* RbLiMgO$_{2}$ (C2/m, No. 12): r2SCAN with spin–orbit coupling valence spin splitting 0.00 meV, valence spin splitting coefficient α 0.00 eV Å, conduction spin splitting 0.00 meV, conduction spin splitting coefficient α 0.00 eV Å
* Ca$_{2}$Au$_{4}$ZnGe$_{3}$ (P-4m2, No. 115): DFT-r2SCAN states at the Fermi level 0.39 per eV per atom
* SrICl (P2$_{1}$/m, No. 11): r2SCAN+rVV10 distance to the next valence band 0.06 eV
* CeSi (Pnma, No. 62): DFT-r2SCAN mean interband ε2 from 800 to 2500 nm 27
* CaTa$_{2}$O$_{6}$ (P4$_{2}$/mnm, No. 136): DFT-r2SCAN nearest neighbours (Ta–O) 1.99 Å, nearest neighbours (Ca–O) 2.23 Å
* LaCoAsN (P4/nmm, No. 129): DFT-r2SCAN mean interband ε2 from 800 to 2500 nm 4.3
* TiZn$_{3}$ (P6$_{3}$/mmc, No. 194): DFT-r2SCAN absorption of a small sphere in water (400 to 700 nm) 17 μm²/μm³, absorption of a small sphere in water (700 to 1350 nm) 5.3 μm²/μm³
* CsPu$_{2}$Cl$_{5}$ (Immm, No. 71): r2SCAN+rVV10 magnetic moment 1.50 μB/atom